crystal	space group	case	method	result
Ta2VPt	Ama2	-	r2SCAN meta-GGA	η_Q(V) 0.10; principal EFG component V_zz at the Pt site -4.50 ×10²¹ V/m²; η_Q(Pt) 0.42
Y2FeIr4B4	Fmmm	-	r2SCAN meta-GGA	η_Q(Fe) 0.11
NiIr2O6	P42/mnm	193Ir Mössbauer spectrum	r2SCAN meta-GGA	η_Q(Ir) 0.06
TlAuBr2Cl2	C2/c	-	r2SCAN+rVV10	η_Q(Tl) 0.24; principal EFG component V_zz at the Au site -5.60 ×10²¹ V/m²; η_Q(Au) 0.50; magnitude of the Au quadrupole coupling constant 74.1 MHz; highest pure quadrupole resonance frequency of gold 38.6 MHz
NiCo2IrSe8	P2/m	-	r2SCAN meta-GGA	η_Q(Ni) 0.07
LaYPt2	Amm2	-	r2SCAN meta-GGA	η_Q(La) 0.00
NaCu2(SeO4)2(OH)2	C2/m	-	r2SCAN meta-GGA	η_Q(Cu) 0.10
Pt3Bi2Sb	Cmcm	-	r2SCAN meta-GGA	η_Q(Bi) 0.20
AgOsOCl4	P-1	-	r2SCAN+rVV10	η_Q(Ag) 0.25
TaPtGe	Pnma	-	r2SCAN meta-GGA	η_Q(Ge) 0.18
Ag2AuTe3	Immm	-	r2SCAN meta-GGA	η_Q(Ag) 0.13; principal EFG component V_zz at the Au site 4.33 ×10²¹ V/m²; η_Q(Au) 0.25; magnitude of the Au quadrupole coupling constant 57.2 MHz; highest pure quadrupole resonance frequency of gold 28.9 MHz
Y3RhPt2Zn2In	Amm2	-	r2SCAN meta-GGA	η_Q(Rh) 0.17; principal EFG component V_zz at the Pt site 28.7 ×10²¹ V/m²; η_Q(Pt) 0.18
Cs2CoAuI6	Fmmm	-	r2SCAN+U+rVV10	η_Q(Cs) 0.14
FeNi2Ir	Pmmn	-	r2SCAN meta-GGA	η_Q(Fe) 0.49
Ag2HgGeTe2Se2	Fmm2	-	r2SCAN+rVV10	η_Q(Ag) 0.34; principal EFG component V_zz at the Hg site -15.6 ×10²¹ V/m²; η_Q(Hg) 0.77; magnitude of the Hg quadrupole coupling constant 146 MHz; highest pure quadrupole resonance frequency of mercury 79.8 MHz
SnGeSe2	P21/m	119Sn Mössbauer spectrum	r2SCAN+rVV10	η_Q(Sn) 0.56
VNiIr2	R-3m	-	r2SCAN meta-GGA	η_Q(Ni) 0.23; principal EFG component V_zz at the Ir site 4.60 ×10²¹ V/m²; η_Q(Ir) 0.37
Ta14WIr	Cmmm	-	r2SCAN meta-GGA	η_Q(W) 0.11; principal EFG component V_zz at the Ir site 4.24 ×10²¹ V/m²; η_Q(Ir) 0.93; magnitude of the Ir quadrupole coupling constant 83.7 MHz; highest pure quadrupole resonance frequency of iridium 47.5 MHz
CsPuAu2Sb2	P-3m1	-	r2SCAN+rVV10	η_Q(Cs) 0.03; principal EFG component V_zz at the Au site 37.0 ×10²¹ V/m²; η_Q(Au) 0.02
RhPt2Cu8	C2/m	-	r2SCAN meta-GGA	η_Q(Rh) 0.40; principal EFG component V_zz at the Pt site 6.70 ×10²¹ V/m²; η_Q(Pt) 0.06
Pd5AgAu2	Pbam	-	r2SCAN meta-GGA	η_Q(Ag) 0.30; principal EFG component V_zz at the Au site -1.88 ×10²¹ V/m²; η_Q(Au) 0.40; magnitude of the Au quadrupole coupling constant 24.8 MHz; highest pure quadrupole resonance frequency of gold 12.7 MHz
Mg3Ir5Si2	P4/mbm	-	r2SCAN meta-GGA	η_Q(Si) 0.86
Ru3Ir	P63/mmc	-	r2SCAN meta-GGA	η_Q(Ru) 0.56; principal EFG component V_zz at the Ir site -1.97 ×10²¹ V/m²; η_Q(Ir) 0.00
La2Pt4In3	Cmce	-	r2SCAN meta-GGA	η_Q(La) 0.38